* intermetallic PtAu8Ag6 [R-3, No. 148], neutral Ag-on-Au antisite (AgAu) (next to 6 Ag and 7 Au), 30 atoms/cell: vdW-DF2 density of states within about 0.4 eV of the Fermi energy 0.269 states/eV per atom
* InGa4AlSb6 [Cm], (010) surface, 13.1 Å film: MS0 (remark: doubtful: it includes the strain energy of another functional's geometry) E_surf 0.49 J m⁻²
* TaMo2C [P63/mmc], (11-20) surface, 7.5 Å film: r²SCAN density of states within about 0.2 eV of the Fermi energy 0.757 states/eV per atom
* Fe2Co5Ge [Pbam], (100) surface, 4.9 Å film: GGA-PBEsol work function Φ 4.39 eV
* Ti4CO5 [P-1, No. 2], Ti-site Hf (HfTi) (next to 1 C and 5 O), 1 out of 12: r²SCAN (remark: doubtful: two programs disagree under PBEsol) substitution energy -0.39 eV
* intermetallic Zr2Ni2In [Cmmm, No. 65], (110)-oriented surface, 3.8-Å-thick slab: DFT-LDA (remark: doubtful: it includes the strain energy of another functional's geometry) E_surf 2.10 J m⁻²
* zirconium tin selenide (ZrSn2Se6), neutral Zr-on-Sn antisite (ZrSn) in a sheet, 36 atoms/cell: HSE calculated widest DOS gap near the Fermi level E_F 0.989 eV, calculated energy gap between occupied and unoccupied states 0.989 eV
* Sr2Cu4AsSb3 [P-4m2, No. 115]: r²SCAN density of states within about 0.4 eV of the Fermi energy 0.295 states/eV per atom
* francium sodium aluminum chloride (Fr2NaAlCl6) [Fm-3m, No. 225], (110)-oriented surface, 10.9-Å-thick slab: r²SCAN calculated E_g^dir 4.411 eV
* half-Heusler LiMgN, (110)-oriented surface, 3.5-Å-thick slab: sX-LDA (remark: doubtful: it includes the strain energy of another functional's geometry) E_surf 1.47 J m⁻²
* Ti2Ir6B [Fm-3m], Nb substituting for Ti, 1 in 8: r²SCAN-L density of states within about 0.4 eV of the Fermi energy 0.449 states/eV per atom
* intermetallic Gd2AgZn [P4/mmm, No. 123]: HISS density of states within about 0.2 eV of the Fermi energy 0.510 states/eV per atom, DOS spin polarization near E_F 12.37 %, maximum site-projected spin moment 7.280 μB